Calculated properties

Calculations on the acid (H₃O⁺) hydrolysis of the Zr–O bond of the Zr silicate cluster model ZrF₃–OSi(OH)₃ in water (reactants plus 3 explicit H2O, etchant conc. 1 M, hydrolysis route) with ωB97M-V/C-PCM//B3LYP-D4 (remark: this method missed its lab check; B3LYP-D4 and ωB97M-V disagree, so the saddle may be misplaced; the metal has fewer neighbors than in many solids, so may react far more easily than its film; the metal may hold too few waters; ωB97M-V's barriers on metals are below measured ones; forms with a further bridge, which can be much lower, were left out) yield a Gibbs energy barrier at 25 °C (largest rise from the reactants or any minimum reached first) of 0.0 kJ/mol and a log10 of the Eyring rate per bond in s⁻¹ (25 °C, 1 mol/L of etchant) of 12.8.
With LC-ωPBE-D3(BJ)/SMD//B3LYP-D4, we obtain for the aqueous cleavage of the Si-O bond of Si(OH)3-OGe(OH)3 (a cluster model of SiGe's oxide) by OH⁻ with N(CH3)4⁺ (3 further explicit waters, etchant at 1 mol/L, its parts already together, associative path) (remark: this method missed its lab check) a Gibbs energy barrier at 25 °C (largest rise from the reactants or any minimum reached first) of 42.3 kJ/mol and a log10 of the Eyring rate per bond in s⁻¹ (25 °C, 1 mol/L of preassociated etchant) of 5.4.
Calculations on the acid hydrolysis of the Si–Cl bond in Si(SiH₃)₃–Cl (a cluster model of halogen-etched silicon) by H₃O⁺ in aqueous solution (4 added explicit waters, c(etchant) = 1 mol/L, along the associative path) with r²SCAN-D4/SMD//B3LYP-D4 (remark: this method missed its lab check; probably too high, as the hydronium must stay beside the bond) yield a Gibbs energy barrier at 25 °C (largest rise from the reactants or any minimum reached first) of 49.4 kJ/mol and a log10 of the Eyring rate per bond in s⁻¹ (25 °C, 1 mol/L of etchant) of 4.1.
With r²SCAN-D4/SMD//B3LYP-D4, we obtain for the cleavage of the Si–H bond in Si(SiH₃)F₂-H (Si cluster model) by aqueous NH₂O⁻ (3 added explicit waters, c(etchant) = 1 mol/L, along the associative path) (remark: this method missed its lab check) a Gibbs energy barrier at 25 °C (largest rise from the reactants or any minimum reached first, even off the path) of 40.1 kJ/mol and a log10 of the Eyring rate per bond in s⁻¹ (25 °C, 1 mol/L of etchant) of 5.8.
Calculations on breaking of the Si-H bond of SiH₃-H by OH⁻ ions accompanied by N(CH₃)₄⁺ in aqueous solution (extra explicit H2O: 3, etchant: 1 mol/L, preassociated, mechanism: associative) with PBE0-D3(BJ)/SMD//B3LYP-D4 (remark: this method missed its lab check; rough, as its top isn't a saddle) yield a Gibbs energy barrier at 25 °C (largest rise from the reactants or any minimum reached first) of 46.7 kJ/mol and a log10 of the Eyring rate per bond in s⁻¹ (25 °C, 1 mol/L of preassociated etchant) of 4.6.
With ωB97M-V/C-PCM//B3LYP-D4, we obtain for the aqueous cleavage of the Si-N bond of Si(NH2)2(OH)-NHSiH3 (a cluster model of silicon nitride) by F⁻ (4 further explicit waters, etchant at 1 mol/L, associative path) (remark: this method missed its lab check; ωB97M-V's Si-N barriers are far below those from measured etch rates) a Gibbs energy barrier at 25 °C (largest rise from the reactants or any minimum reached first) of 66.9 kJ/mol and a log10 of the Eyring rate per bond in s⁻¹ (25 °C, 1 mol/L of etchant) of 1.1.
Calculations on the aqueous cleavage of the Si-N bond of Si(NH2)2-NH in the ring Si(NH2)2NH(SiH2NH)3 (a cluster model of silicon nitride) by HF2⁻ (3 further explicit waters, etchant at 1 mol/L, associative path) with ωB97M-V/SMD//B3LYP-D4 (remark: this method missed its lab check; probably overstates the barrier, as another protonated group would leave first; ωB97M-V's Si-N barriers are far below those from measured etch rates) yield a Gibbs energy barrier at 25 °C (largest rise from the reactants or any minimum reached first) of 64.2 kJ/mol, a log10 of the Eyring rate per bond in s⁻¹ (25 °C, 1 mol/L of etchant) of 1.5 and a log10 of the second-order Eyring rate constant per bond in L mol⁻¹ s⁻¹ (25 °C, dilute limit) of 5.8.
Calculations on OH⁻-mediated Sc–N bond scission in the ScN model cluster ScCl₂(H₂O)-NHSc(OH)₂(H₂O) in water (reactants plus 3 explicit H2O, etchant conc. 1 M, hydrolysis route) with ωB97M-V/C-PCM//B3LYP-D4 (remark: this method missed its lab check; the metal has fewer neighbors than in many solids, so may react far more easily than its film; the metal may hold too few waters; ωB97M-V's barriers on metals are below measured ones; forms with a further bridge, which can be much lower, were left out) yield a Gibbs energy barrier at 25 °C (largest rise from the reactants or any minimum reached first) of 63.3 kJ/mol and a log10 of the Eyring rate per bond in s⁻¹ (25 °C, 1 mol/L of etchant) of 1.7.
Calculations on the aqueous oxidation of the Si-Si bond of Si(OH)-Si at a corner of a ten-atom cage cut from silicon and capped with H, as on a (111) face (a cluster model of silicon) by H2O2 with F⁻ (3 further explicit waters, etchant at 1 mol/L, its parts already together, multistep oxidation) with r²SCAN-D4/SMD//B3LYP-D4 (remark: this method missed its lab check) yield a Gibbs energy barrier at 25 °C (largest rise from the reactants or any minimum reached first) of 51.1 kJ/mol and a log10 of the Eyring rate per bond in s⁻¹ (25 °C, 1 mol/L of preassociated etchant) of 3.8.
Calculations on HF₂⁻-mediated Si–O bond scission in the SiO₂ model cluster Si(OH)₂F-OSiH₃ in water (no further explicit solvent waters, etchant at 1 M, associative pathway) with ωB97M-V/C-PCM//B3LYP-D4 (remark: this method missed its lab check; with so few waters the barrier may be far off) yield a Gibbs energy barrier at 25 °C (largest rise from the reactants or any minimum reached first) of 36.6 kJ/mol and a log10 of the Eyring rate per bond in s⁻¹ (25 °C, 1 mol/L of etchant) of 6.4.
With ωB97M-V/SMD//B3LYP-D4, we obtain for hydrolysis of the Si–N bond in the silicon nitride cluster model Si(NH₂)₃-NH₂ by water in aqueous solution (neat H₂O, associative path, 2 added explicit H₂O) (remark: this method missed its lab check; ωB97M-V's Si-N barriers are far below those from measured etch rates) a Gibbs energy barrier at 25 °C (largest rise from the reactants or any minimum reached first) of 79.9 kJ/mol and a log10 of the Eyring rate per bond in s⁻¹ (25 °C, in pure water) of -1.2.
Calculations on the aqueous cleavage of the Ge-Ge bond of Ge(OH)2F-GeH3 (a cluster model of germanium) by HF2⁻ (3 further explicit waters, etchant at 1 mol/L, associative path) with PBE0-D3(BJ)/SMD//B3LYP-D4 (remark: this method missed its lab check; B3LYP-D4 and ωB97M-V disagree, so the saddle may be misplaced; ωB97M-V's barriers for Ge and SiGe are far above those from measured etch rates) yield a Gibbs energy barrier at 25 °C (largest rise from the reactants or any minimum reached first) of 140.8 kJ/mol and a log10 of the Eyring rate per bond in s⁻¹ (25 °C, 1 mol/L of etchant) of -11.9.
Calculations on oxidative attack of aqueous HO₂⁻ on the Si–H bond of SiH(OH)₂-H (multistep oxidation in 1 M etchant with 3 extra explicit solvent waters) with r²SCAN-D4/SMD//B3LYP-D4 (remark: this method missed its lab check) yield a Gibbs energy barrier at 25 °C (largest rise from the reactants or any minimum reached first) of 34.0 kJ/mol and a log10 of the Eyring rate per bond in s⁻¹ (25 °C, 1 mol/L of etchant) of 6.8.
With r²SCAN-D4/SMD//B3LYP-D4, we obtain for the aqueous cleavage of the Si-C bond of Si(OH)3-CH3 (a cluster model of a low-k organosilicate) by HF (6 further explicit waters, etchant at 1 mol/L, a second alternative to the lowest path found, dissociative path) (remark: this method missed its lab check; rough, as a constrained structure stands in for a saddle) a Gibbs energy barrier at 25 °C (largest rise from the reactants or any minimum reached first) of 157.9 kJ/mol.
With ωB97M-V/C-PCM//B3LYP-D4, we obtain for OH⁻ attack on the Si-O bond of the cluster Si(OH)₃-OC₂H₅ representing deposited SiO₂, aqueous phase (3 added explicit waters, c(etchant) = 1 mol/L, along the associative path) (remark: this method missed its lab check) a Gibbs energy barrier at 25 °C (largest rise from the reactants or any minimum reached first) of 48.7 kJ/mol and a log10 of the Eyring rate per bond in s⁻¹ (25 °C, 1 mol/L of etchant) of 4.3.
Calculations on OH⁻-mediated Cd–Te bond scission in the CdTe model cluster Cd(OH)(H₂O)₂-TeH in water (reactants plus 3 explicit H2O, etchant conc. 1 M, hydrolysis route) with PBE0-D3(BJ)/SMD//B3LYP-D4 (remark: this method missed its lab check; the metal has fewer neighbors than in many solids, so may react far more easily than its film; the metal may hold too few waters; ωB97M-V's barriers on metals are below measured ones) yield a Gibbs energy barrier at 25 °C (largest rise from the reactants or any minimum reached first) of 58.4 kJ/mol and a log10 of the Eyring rate per bond in s⁻¹ (25 °C, 1 mol/L of etchant) of 2.6.
Calculations on Si–O scission in Si(OH)F₂-OH by H₂F₃⁻(aq) (3 added explicit waters, c(etchant) = 1 mol/L, along the associative path) with LC-ωPBE-D3(BJ)/SMD//B3LYP-D4 (remark: this method missed its lab check) yield a Gibbs energy barrier at 25 °C (largest rise from the reactants or any minimum reached first) of 33.1 kJ/mol and a log10 of the Eyring rate per bond in s⁻¹ (25 °C, 1 mol/L of etchant) of 7.0.
With LC-ωPBE-D3(BJ)/SMD//B3LYP-D4, we obtain for Ge(OH)₃–SiH₃ + H2O (aqueous Ge–Si cleavage assisted by H₃PO₄, SiGe cluster model) (3 additional explicit H₂O, etchant at 1 mol L⁻¹, alternative pathway (associative) rather than the lowest found) (remark: this method missed its lab check; ωB97M-V's barriers for Ge and SiGe are far above those from measured etch rates) a Gibbs energy barrier at 25 °C (largest rise from the reactants or any minimum reached first) of 186.4 kJ/mol.
With r²SCAN-D4/SMD//B3LYP-D4, we obtain for Si–Si bond rupture in aqueous medium with OH⁻ as the etching species (silicon represented by the cluster Si(SiH₃)(OH)₂–SiH₃) (2 added explicit waters, c(etchant) = 1 mol/L, along the associative path) (remark: this method missed its lab check) a Gibbs energy barrier at 25 °C (largest rise from the reactants or any minimum reached first) of 49.4 kJ/mol and a log10 of the Eyring rate per bond in s⁻¹ (25 °C, 1 mol/L of etchant) of 4.1.
With ωB97M-V/SMD//B3LYP-D4, we obtain for water-induced Si–F scission in Si(OH)₃-F under aqueous conditions (neat H₂O, associative path, 4 added explicit H₂O) (remark: this method missed its lab check) a Gibbs energy barrier at 25 °C (largest rise from the reactants or any minimum reached first) of 73.6 kJ/mol and a log10 of the Eyring rate per bond in s⁻¹ (25 °C, in pure water) of -0.1.
With ωB97M-V/C-PCM//B3LYP-D4, we obtain for Si(NH₂)F₂-NHSiH₃ + HO₂⁻ (O-O intact) in aqueous solution, Si-N bond cleavage (silicon nitride cluster model) (3 added explicit waters, c(etchant) = 1 mol/L, along the associative path) (remark: this method missed its lab check; ωB97M-V's Si-N barriers are far below those from measured etch rates) a Gibbs energy barrier at 25 °C (largest rise from the reactants or any minimum reached first) of 38.1 kJ/mol and a log10 of the Eyring rate per bond in s⁻¹ (25 °C, 1 mol/L of etchant) of 6.1.
With PBE0-D3(BJ)/SMD//B3LYP-D4, we obtain for OH⁻-mediated W–O bond scission in the WO₃ model cluster WO₂(OH)-OWO₂OH in water (reactants plus 6 explicit H2O, etchant conc. 1 M, hydrolysis route) (remark: this method missed its lab check; the metal has fewer neighbors than in many solids, so may react far more easily than its film; the metal may hold too few waters; ωB97M-V's barriers on metals are below measured ones; forms with a further bridge, which can be much lower, were left out) a Gibbs energy barrier at 25 °C (largest rise from the reactants or any minimum reached first) of 44.3 kJ/mol and a log10 of the Eyring rate per bond in s⁻¹ (25 °C, 1 mol/L of etchant) of 5.0.
Calculations on oxidative attack of aqueous HO₂⁻ on the Si–H bond of SiH₂(OH)-H (multistep oxidation in 1 M etchant with 3 extra explicit solvent waters) with PBE0-D3(BJ)/SMD//B3LYP-D4 (remark: this method missed its lab check) yield a Gibbs energy barrier at 25 °C (largest rise from the reactants or any minimum reached first) of 52.3 kJ/mol and a log10 of the Eyring rate per bond in s⁻¹ (25 °C, 1 mol/L of etchant) of 3.6.
Calculations on HF₂⁻-mediated Hf–O bond cleavage in the Hf(OSiH₃)₂(OH)-OSiH₃ cluster model of hafnium silicate in aqueous solution (microsolvated by 3 extra waters, 1 mol/L etchant, metal binds the entering ligand first) with ωB97M-V/C-PCM//B3LYP-D4 (remark: this method missed its lab check; the metal has fewer neighbors than in many solids, so may react far more easily than its film; the metal may hold too few waters; ωB97M-V's barriers on metals are below measured ones; forms with a further bridge, which can be much lower, were left out) yield a Gibbs energy barrier at 25 °C (largest rise from the reactants or any minimum reached first) of 75.2 kJ/mol and a log10 of the Eyring rate per bond in s⁻¹ (25 °C, 1 mol/L of etchant) of -0.4.
With PBE0-D3(BJ)/SMD//B3LYP-D4, we obtain for the scission of the Si-N bond of Si(NHSiH₃)₂(NH₂)-NHSiH₃ (a Si3N4 model cluster) by H₂F₃⁻ in aqueous solution (3 added explicit waters, c(etchant) = 1 mol/L, along the associative path) (remark: this method missed its lab check; probably overstates the barrier, as another protonated group would leave first; ωB97M-V's Si-N barriers are far below those from measured etch rates) a Gibbs energy barrier at 25 °C (largest rise from the reactants or any minimum reached first) of 38.6 kJ/mol and a log10 of the Eyring rate per bond in s⁻¹ (25 °C, 1 mol/L of etchant) of 6.0.
Calculations on the aqueous cleavage of the Si-Si bond of Si(OH)3-Si(OH)3 (a cluster model of silicon) by HF2⁻ (3 further explicit waters, etchant at 1 mol/L, associative path) with r²SCAN-D4/SMD//B3LYP-D4 (remark: this method missed its lab check) yield a Gibbs energy barrier at 25 °C (largest rise from the reactants or any minimum reached first) of 78.0 kJ/mol and a log10 of the Eyring rate per bond in s⁻¹ (25 °C, 1 mol/L of etchant) of -0.9.
Calculations on Ge–H oxidation in GeH₂(SiH₃)–H (SiGe model cluster) by ClO⁻(aq) (+3 explicit H2O, 1 M etchant, 1-step oxidation) with PBE0-D3(BJ)/SMD//B3LYP-D4 (remark: this method missed its lab check; B3LYP-D4 and ωB97M-V disagree, so the saddle may be misplaced; only the oxidant's O transfer was searched, and its Cl transfer may be much faster; ωB97M-V's barriers for Ge and SiGe are far above those from measured etch rates) yield a Gibbs energy barrier at 25 °C (largest rise from the reactants or any minimum reached first) of 104.9 kJ/mol and a log10 of the Eyring rate per bond in s⁻¹ (25 °C, 1 mol/L of etchant) of -5.6.
Calculations on HF₂⁻-mediated Sn–O bond scission in the SnO₂ model cluster Sn(OH)F₂-OSn(OH)₃ in water (microsolvated by 3 extra waters, 1 mol/L etchant, metal binds the entering ligand first) with ωB97M-V/SMD//B3LYP-D4 (remark: this method missed its lab check; the metal has fewer neighbors than in many solids, so may react far more easily than its film; the metal may hold too few waters; ωB97M-V's barriers on metals are below measured ones; forms with a further bridge, which can be much lower, were left out) yield a Gibbs energy barrier at 25 °C (largest rise from the reactants or any minimum reached first) of 78.2 kJ/mol and a log10 of the Eyring rate per bond in s⁻¹ (25 °C, 1 mol/L of etchant) of -0.9.
With LC-ωPBE-D3(BJ)/SMD//B3LYP-D4, we obtain for the wet-chemical step in which aqueous OH⁻ breaks the Si-Br bond on post-halogen-etch silicon (modeled as the cluster Si(SiH₃)₃-Br) (1 explicit waters beyond the reactants, c(etchant) = 1 mol/L, direct, no adduct) (remark: this method missed its lab check; rough, as its top isn't a saddle; with so few waters the barrier may be far off) a Gibbs energy barrier at 25 °C (largest rise from the reactants or any minimum reached first) of 33.0 kJ/mol and a log10 of the Eyring rate per bond in s⁻¹ (25 °C, 1 mol/L of etchant) of 7.0.
Calculations on the aqueous cleavage of the Ge-Si bond of GeH2(SiH3)-SiH3 (a cluster model of SiGe) by HF2⁻ (no further explicit waters, etchant at 1 mol/L, an alternative to the lowest path found, associative path) with DLPNO-CCSD(T)/CBS//B3LYP-D4 plus ωB97M-V/SMD solvation (remark: this method missed its lab check; with so few waters the barrier may be far off; ωB97M-V's barriers for Ge and SiGe are far above those from measured etch rates) yield a Gibbs energy barrier at 25 °C (largest rise from the reactants or any minimum reached first) of 157.9 kJ/mol.
Calculations on cleavage of the In–O bond of In(OH)₂(H₂O)–OSi(OH)₃, a molecular model of indium silicate, by HF together with H₃O⁺ in water (3 more waters included explicitly, 1 mol dm⁻³ etchant with its components already associated, metal first takes up the new ligand) with ωB97M-V/SMD//B3LYP-D4 (remark: this method missed its lab check; the metal has fewer neighbors than in many solids, so may react far more easily than its film; the metal may hold too few waters; ωB97M-V's barriers on metals are below measured ones; forms with a further bridge, which can be much lower, were left out) yield a Gibbs energy barrier at 25 °C (largest rise from the reactants or any minimum reached first) of 38.8 kJ/mol and a log10 of the Eyring rate per bond in s⁻¹ (25 °C, 1 mol/L of preassociated etchant) of 6.0.
Calculations on H₂F₃⁻-mediated Si–O bond scission in the SiO₂ model cluster Si(OSiH₃)₂(OH)-OH in water (3 added explicit waters, c(etchant) = 1 mol/L, along the associative path) with ωB97M-V/C-PCM//B3LYP-D4 (remark: this method missed its lab check) yield a Gibbs energy barrier at 25 °C (largest rise from the reactants or any minimum reached first) of 49.1 kJ/mol and a log10 of the Eyring rate per bond in s⁻¹ (25 °C, 1 mol/L of etchant) of 4.2.